When a neutral O vacancy (VO) (next to 1 Ir and 2 Ti) in TiIrO4 (titanium iridium oxide) (Cmmm) (24 atoms/cell) is calculated with PBEsol, the density of states within about 0.4 eV of the Fermi level is 0.436 states/eV per atom. We ran r2SCAN on a neutral interstitial B atom (B_i) in HfZr2TiN4 (hafnium zirconium titanium nitride) (R3m) (32 atoms/cell) and found that its density of states within about 0.4 eV of the Fermi level is 0.329 states/eV per atom. When silver thioarsenate (Ag3AsS4) (P-43m) is calculated with r2SCAN (remark: doubtful), the density of states within about 0.4 eV of the Fermi level is 0.094 states/eV per atom. We ran PBE on fcc iridium (Fm-3m) and found that its density of states within about 0.4 eV of the Fermi level is 0.999 states/eV per atom. We ran PBE+D3(BJ) on a N atom occupying a S lattice site (NS) (site 3 of 3) in S3TaTeW (P3m1) (x_N = 8.33%) and found that its density of states within about 0.4 eV of the Fermi level is 0.403 states/eV per atom. When TaMoC2 (tantalum molybdenum carbide) (P-6m2) is calculated with LDA, the density of states within about 0.4 eV of the Fermi level is 0.527 states/eV per atom. We ran r2SCAN on a neutral Nb vacancy (VNb) in NbWO4 (niobium tungsten oxide) (P-6m2) (24 atoms/cell) (remark: doubtful) and found that its density of states within about 0.4 eV of the Fermi level is 0.172 states/eV per atom. When a Mo atom occupying a W lattice site (MoW) in δ-tungsten mononitride (1/18 substitution) is calculated with LDA, the density of states within about 0.4 eV of the Fermi level is 0.507 states/eV per atom.